DFT results

With PBEsol, we obtain for polar orthorhombic (Pca21) HfO2 ((001) film at +2% biaxial strain) (remark: not checked against measurements) an average clamped static dielectric constant of 24.8, an out-of-plane static relative permittivity of the film, strain-clamped of 24.2, a mean electronic dielectric constant of 5.13, a static dielectric constant for E ∥ a (long axis), clamped cell of 21.4, a clamped static relative permittivity along b of 28.8 and a polar-axis (c) static dielectric constant, strain-clamped of 24.2.
Calculations on anatase TiO2 with 4 interstitial H and 1 Ti vacancy in 8 formula units (lowest-energy configuration found, relaxed to zero stress, space group P1, parent anatase axes with a ≤ b, single domain at 0 K and constant strain) with LDA (remark: the same calculation in r2SCAN+rVV10 missed its lab check) yield a Tr(ε_static)/3 of 33.1, a zero-frequency relative permittivity along a of 41.5, a static relative permittivity along the b axis of 38.8 and a static dielectric constant along c of 19.1.
Calculations on t-phase ZrO₂ (P42/nmc) with 3.12% Mg (cation-site basis) and 1.56% compensating O vacancies (O-site basis) (ε_xx = ε_yy = -1% referred to the polar phase's (001) plane, this phase's own lowest-energy orientation, one SQS realization, Zr₃₁MgO₆₃) with LDA (remark: the same calculation in r2SCAN+rVV10 missed its lab check) yield an average clamped static dielectric constant of 38.4, a static ε_zz at fixed strain, z along the film normal and the fourfold axis normal to z of 48.9, a minimum principal value of the static relative permittivity tensor at fixed strain of 20.6, an intermediate principal static dielectric constant (strain-clamped) of 45.0 and a largest principal static dielectric constant at fixed strain of 49.6.
With PBEsol, we obtain for t-phase HfO₂ (P42/nmc) with 12.5% La (cation-site basis) and 3.12% compensating O vacancies (O-site basis) (ε_xx = ε_yy = +2% referred to the polar phase's (111) plane, this phase's own lowest-energy orientation, one SQS realization, Hf₂₈La₄O₆₂) (remark: the same calculation in r2SCAN+rVV10 missed its lab check; the tetragonal cell is distorted, and is tetragonal only on average) an average clamped static dielectric constant of 27.6, an out-of-plane static permittivity at fixed strain, fourfold axis about 55° from the film normal of 26.7, a minimum principal value of the static relative permittivity tensor at fixed strain of 25.8, an intermediate principal static dielectric constant (strain-clamped) of 26.7 and a largest principal static dielectric constant at fixed strain of 30.2.
Calculations on Sr-doped m-ZrO₂ (P21/c), 3.12 cat% Sr, with 1.56% compensating O vacancies (ε_xx = ε_yy = +3% referred to the polar phase's (001) plane, this phase's own lowest-energy orientation, one SQS realization, Zr₃₁SrO₆₃) with PBEsol (remark: not checked against measurements) yield an average clamped static dielectric constant of 21.1, a static permittivity normal to the film at fixed strain, with its long axis in the film's plane and its twofold axis in the film's plane of 23.1, a mean electronic dielectric constant of 5.21, a minimum principal value of the static relative permittivity tensor at fixed strain of 18.1, an intermediate principal static dielectric constant (strain-clamped) of 22.2 and a largest principal static dielectric constant at fixed strain of 23.1.
Calculations on tetragonal (P42/nmc) Hf0.5Zr0.5O2 with Er on 6.25% of the cation sites and compensating vacancies on 1.56% of the O sites (clamped to the polar phase's (111) plane at -2% biaxial strain, in its own lowest orientation, one quasi-random Hf15Zr15Er2O63 cell) with PBEsol (remark: the same calculation in r2SCAN+rVV10 missed its lab check; the tetragonal cell is distorted, and is tetragonal only on average) yield an average clamped static dielectric constant of 35.4, an out-of-plane static permittivity at fixed strain, fourfold axis about 55° from the film normal of 39.3, a minimum principal value of the static relative permittivity tensor at fixed strain of 21.0, an intermediate principal static dielectric constant (strain-clamped) of 38.1 and a largest principal static dielectric constant at fixed strain of 47.1.
With PBEsol, we obtain for anatase-type TiO₂ with Zr occupying 4 of the Ti sites in 8 formula units (one SQS supercell relaxed to zero stress, P21 symmetry, parent anatase axes, a ≤ b, clamped single-domain response at 0 K) (remark: the same calculation in r2SCAN+rVV10 missed its lab check; functionals disagree on how polar it is; the cell is polar, so this may be a frozen ferroelectric's response) a Tr(ε_static)/3 of 39.2, a zero-frequency relative permittivity along a of 46.3, a static relative permittivity along the b axis of 46.3 and a static dielectric constant along c of 25.0.
With r2SCAN, we obtain for monoclinic (P21/c) Hf0.5Zr0.5O2 with Ca on 3.12% of the cation sites and compensating vacancies on 1.56% of the O sites (clamped to the polar phase's (001) plane at +1% biaxial strain, in its own lowest orientation, one quasi-random Zr16Hf15CaO63 cell) (remark: not checked against measurements) an average clamped static dielectric constant of 19.5, a clamped out-of-plane static dielectric constant with the long axis normal to the film and the 2-fold axis in-plane of 16.4, a mean electronic dielectric constant of 4.66, a minimum principal value of the static relative permittivity tensor at fixed strain of 16.1, an intermediate principal static dielectric constant (strain-clamped) of 21.1 and a largest principal static dielectric constant at fixed strain of 21.4.
Calculations on tetragonal Hf₀.₅Zr₀.₅O₂ in P42/nmc with Y at 6.25% of the cation sites, compensating O vacancies at 1.56% and non-compensating O vacancies at 1.56% of the O sites (relaxed lattice parameters and positions (zero stress), one Hf₁₅Zr₁₅Y₂O₆₂ SQS, no configurational averaging) with r2SCAN+rVV10 (remark: this method missed its lab check; functionals disagree widely) yield an average clamped static dielectric constant of 46.9, a minimum principal value of the static relative permittivity tensor at fixed strain of 21.0, an intermediate principal static dielectric constant (strain-clamped) of 54.6 and a largest principal static dielectric constant at fixed strain of 65.2.
Calculations on t-phase Hf₀.₅Zr₀.₅O₂ (P42/nmc) with 6.25% Ca (cation-site basis) and 3.12% compensating O vacancies (O-site basis) (ε_xx = ε_yy = 0% referred to the polar phase's (111) plane, this phase's own lowest-energy orientation, one SQS realization, Hf₁₅Zr₁₅Ca₂O₆₂) with PBEsol (remark: the same calculation in r2SCAN+rVV10 missed its lab check; the tetragonal cell is distorted, and is tetragonal only on average) yield an average clamped static dielectric constant of 37.2, an out-of-plane static permittivity at fixed strain, fourfold axis about 55° from the film normal of 31.9, a minimum principal value of the static relative permittivity tensor at fixed strain of 28.4, an intermediate principal static dielectric constant (strain-clamped) of 33.1 and a largest principal static dielectric constant at fixed strain of 50.2.
Calculations on perovskite SrTiO₃ with 3 Sr replaced by Ba in a supercell of 4 formula units (lowest arrangement found, (001) film at +3% biaxial strain, space group Pmm2, pseudocubic axes a ≤ b, single domain at 0 K and fixed strain) with LDA (remark: the same calculation in r2SCAN+rVV10 missed its lab check; for one orientation of the dopants; the cell is polar, so this may be a frozen ferroelectric's response; omits the quantum motion that keeps real SrTiO3 non-polar) yield a Tr(ε_static)/3 of 45.8, a static out-of-plane permittivity of 64.3, a zero-frequency relative permittivity along a of 36.6, a static relative permittivity along the b axis of 36.6 and a static dielectric constant along c of 64.3.
With PBEsol, we obtain for monoclinic (P21/c) ZrO2 with Si on 3.12% of the cation sites (stress-free, one quasi-random Zr31SiO64 cell) an average clamped static dielectric constant of 20.1, a minimum principal value of the static relative permittivity tensor at fixed strain of 16.9, an intermediate principal static dielectric constant (strain-clamped) of 20.6 and a largest principal static dielectric constant at fixed strain of 22.8.